Computed values

Compound  System  Method  Remark  Electron ionization (EI) cross-section peak energy [eV]
gaseous AsHBr2  name: dibromoarsine  binary-encounter-Bethe (BEB) theory on G0W0 levels//ωB97X-D3(BJ)  not checked against measurements  58
gaseous Si(NH2)(NMe2)  name: amido(dimethylamido)silicon  binary-encounter-Bethe (BEB) theory on G0W0 levels//ωB97X-D3(BJ)  not checked against measurements  70
gaseous GeOF2  name: difluorooxogermanium  binary-encounter-Bethe (BEB) theory on G0W0 levels//ωB97X-D3(BJ)  not checked against measurements  100
gaseous SiMe2(NH2)  name: amidodimethylsilicon  binary-encounter-Bethe (BEB) theory on G0W0 levels//ωB97X-D3(BJ)  not checked against measurements  68